Ba₂PdRhSn₄ (No. 38), +3% isotropic strain within the (100) plane by r2SCAN meta-GGA -> a-axis lattice constant 7.522 angstrom, lattice parameter b 4.542 angstrom, lattice constant c 13.16 angstrom, mass density 7.085 g/cm³, nearest-neighbor distance averaged over all atoms 2.946 angstrom, shortest Pd–neighbor distance in the first coordination shell 2.774 angstrom
Fe₂Ir₂Pd₃Pt (No. 47) by DFT (PBEsol) -> electronic density of states near the Fermi level (within about 0.2 eV) 1.090 states/eV per atom, spin polarization around the Fermi energy -13.84 %, largest local spin magnetic moment μ_spin 3.087 μB
Sr3Ga2As4 (C2/m), +1% uniaxial strain along [010] by PET-OMAD-S (machine-learned potential) -> volume per atom 26 A^3/atom
AsCuZn (No. 186), -3% isotropic strain within the (11-20) plane by HSE06 hybrid DFT (remark: doubtful) -> calculated minimum direct band gap 0.431 eV
SnMo3S7Te (P3m1), +4.5% shear strain between [1-100] and [0001] by rev-vdW-DF2 -> E_strained − E_unstrained 0.911 meV/atom, shearing stress 0.408 GPa
BiGe₂ScTe₅ (No. 156) by rev-vdW-DF2 -> hole eff. mass (directional harmonic avg.) 0.184 m₀
InAl5As4P2 (P3m1), at 4 GPa by DFT (PBEsol) -> calculated energy gap 1.4 eV
C₄H₆I₂N₂Zn (No. 63), under 4 GPa pressure by r2SCAN+D3(BJ) (remark: doubtful) -> hole eff. mass (directional harmonic avg.) 0.745 m₀
Al₂B₆GaRu₆ (No. 12), in the Fe₆Al₂GaB₆ lattice by DFT (PBEsol) -> nearest-neighbor distance averaged over all atoms 2.009 angstrom, average Ru-site bond length (6 nearest neighbors) 2.189 angstrom
NiTeBr (C2/m) by r2SCAN+D3(BJ) -> average Ni-site bond length (6 nearest neighbors) 2.536 angstrom
CrPRu (No. 62), +2.4% isotropic strain within the (001) plane by DFT (PBEsol) -> magnetization M 0.0 Bohr magnetons per atom
H₆LiNa₂Rh (No. 164) by PBEsol+SOC -> effective mass of electrons 0.56 m₀